formula & symmetry & theory & remark & net spin moment [μB/atom] \\
\hline
Mn5S8 & C2/m & r2SCAN+rVV10 & the magnetic order is undecided & 0.51 \\